Simulation summary

According to SevenNet-0 (machine-learned potential), Cu5SiSn in P4/mmm, tetragonal has a V/N of 14.3 Å3/atom.
According to HISS+SOC, BaO6PbS in P312, trigonal has a V/N of 14.2 Å3/atom.